DFT results

pyrochlore neodymium stannate | r2SCAN meta-GGA | 5d orbital population per Nd atom (occupied states) 1.2 | centroid of the occupied Nd 5d PDOS (E_VBM = 0) -2.26 eV | 5s orbital population per Sn atom (occupied states) 0.7 | centroid of the occupied Sn 5s PDOS (E_VBM = 0) -5.98 eV | 5p orbital population per Sn atom (occupied states) 0.9 | centroid of the occupied Sn 5p PDOS (E_VBM = 0) -3.36 eV
Sn₂RhNi [No. 164] | r2SCAN meta-GGA | 3d orbital population per Ni atom (occupied states) 8.9 | Ni 3d-band center vs. EF (occupied states) -1.95 eV | 4d orbital population per Rh atom (occupied states) 8.5 | Rh 4d-band center vs. EF (occupied states) -2.53 eV | 5s orbital population per Sn atom (occupied states) 1.5 | Sn 5s-band center vs. EF (occupied states) -7.53 eV
Rb2ThTeO6 [Fm-3m] | r2SCAN meta-GGA | 5s orbital population per Te atom (occupied states) 0.7 | centroid of the occupied Te 5s PDOS (E_VBM = 0) -8.86 eV | 5p orbital population per Te atom (occupied states) 1.3 | centroid of the occupied Te 5p PDOS (E_VBM = 0) -4.79 eV | 2p orbital population per O atom (occupied states) 4.9 | centroid of the occupied O 2p PDOS (E_VBM = 0) -1.76 eV
Sc₈Te [No. 139] | r2SCAN meta-GGA | 3d orbital population per Sc atom (occupied states) 1.9 | Sc 3d-band center vs. EF (occupied states) -0.92 eV | 5s orbital population per Te atom (occupied states) 1.7 | Te 5s-band center vs. EF (occupied states) -12.88 eV | 5p orbital population per Te atom (occupied states) 4.6 | Te 5p-band center vs. EF (occupied states) -4.80 eV
Sc₁₀Ge₃Bi₃ [No. 189] | r2SCAN meta-GGA | 6s orbital population per Bi atom (occupied states) 1.6 | Bi 6s-band center vs. EF (occupied states) -11.97 eV | 6p orbital population per Bi atom (occupied states) 3.9 | Bi 6p-band center vs. EF (occupied states) -3.49 eV
YBaTe₂ [No. 166] | r²SCAN+rVV10 | 5p orbital population per Ba atom (occupied states) 6.0 | Ba 5p-band center vs. EF (occupied states) -14.77 eV | 4d orbital population per Y atom (occupied states) 2.1 | 5s orbital population per Te atom (occupied states) 1.7 | Te 5s-band center vs. EF (occupied states) -12.25 eV | 5p orbital population per Te atom (occupied states) 4.9
ZnPtCa₃ [No. 14] | r2SCAN meta-GGA | 5d orbital population per Pt atom (occupied states) 9.5 | Pt 5d-band center vs. EF (occupied states) -3.14 eV | 3d orbital population per Zn atom (occupied states) 10 | Zn 3d-band center vs. EF (occupied states) -7.30 eV
AuPtPdY [No. 47] | r2SCAN meta-GGA | 5d orbital population per Au atom (occupied states) 9.6 | Au 5d-band center vs. EF (occupied states) -5.49 eV